Simulation summary

We ran r²SCAN and r²SCAN+rVV10 on Cu2Al2Te3S (C2) and found that its ε_inf is 8.09, its lattice contribution to the permittivity ε_latt is 1.77, its n is 2.84, its birefringence δ is 0.015, its sub-bandgap reflectance is 0.230 and its electronic dipole polarizability is 32.9 Å³ per formula unit.
We ran HSE06 + SOC on holes in the valence band of AgSb(PO4)2 (P-3) and found that its thermoelectric power (TEP) at 600 K with doping of 1e+18 per cubic centimetre is 786 uV/K, its thermoelectric power (TEP) at 600 K with doping of 1e+19 per cubic centimetre is 588 uV/K, its thermoelectric power (TEP) at 600 K with doping of 1e+20 per cubic centimetre is 391 uV/K and its thermoelectric power (TEP) at 600 K with doping of 1e+21 per cubic centimetre is 208 uV/K.